First-principles data

r2SCAN+rVV10 predicts that C6H14Cl2CuN6O4 [P2_1/c] has a calculated E_g^dir of 2.27 eV.